Calculations on monoclinic CuSbS<sub>3</sub> [#14] with a fit to the RPA's screening (on r²SCAN's bands) yield a screening parameter μ of 1.21 Å⁻¹.
Calculations on rhombohedral NaInS<sub>2</sub> [#166] with a fit to the RPA's screening (on r²SCAN's bands) yield a screening parameter μ of 1.24 Å⁻¹.
Calculations on Ba4Zr3O10 [I4/mmm] with a fit to the RPA's screening (on r²SCAN's bands) yield a screening parameter μ of 1.39 Å⁻¹.
With a fit to the RPA's screening (on r²SCAN's bands), we obtain for LN-type zinc tin trioxide a screening parameter μ of 1.46 Å⁻¹.
Calculations on rhombohedral BiHgO<sub>3</sub> [#146] with a fit to the RPA's screening (on r²SCAN's bands) yield a screening parameter μ of 1.35 Å⁻¹.
With a fit to the RPA's screening (on r²SCAN's bands), we obtain for tetragonal NaZn<sub>2</sub>GaTe<sub>4</sub> [#121] a screening parameter μ of 1.11 Å⁻¹.
With a fit to the RPA's screening (on r²SCAN's bands), we obtain for rhombohedral BiCdO<sub>3</sub> [#146] a screening parameter μ of 1.36 Å⁻¹.
Calculations on monoclinic yttrium polyphosphate (YP<sub>3</sub>O<sub>9</sub>) [#9] with a fit to the RPA's screening (on r²SCAN's bands) yield a screening parameter μ of 1.35 Å⁻¹.
With a fit to the RPA's screening (on r²SCAN's bands), we obtain for Cs6MgTe4 [P63mc] a screening parameter μ of 1.07 Å⁻¹.
Calculations on rhombohedral ordered Mg<sub>0.5</sub>Cd<sub>0.5</sub>O [#166] with a fit to the RPA's screening (on r²SCAN's bands) yield a screening parameter μ of 1.45 Å⁻¹.
With a fit to the RPA's screening (on r²SCAN's bands), we obtain for triclinic Ga<sub>2</sub>GeO<sub>5</sub> [#2] a screening parameter μ of 1.45 Å⁻¹.
Calculations on wurtsalt ZnZrN<sub>2</sub> with a fit to the RPA's screening (on r²SCAN's bands) yield a screening parameter μ of 1.44 Å⁻¹.
With a fit to the RPA's screening (on r²SCAN's bands), we obtain for monoclinic TlCuTe [#11] a screening parameter μ of 1.21 Å⁻¹.
Calculations on monoclinic CsCu<sub>3</sub>S<sub>2</sub> [#12] with a fit to the RPA's screening (on r²SCAN's bands) yield a screening parameter μ of 1.30 Å⁻¹.
With a fit to the RPA's screening (on r²SCAN's bands), we obtain for rhombohedral NaYTe<sub>2</sub> [#166] a screening parameter μ of 1.15 Å⁻¹.
With a fit to the RPA's screening (on r²SCAN's bands), we obtain for rhombohedral HgGa<sub>2</sub>Se<sub>2</sub> [#166] a screening parameter μ of 1.17 Å⁻¹.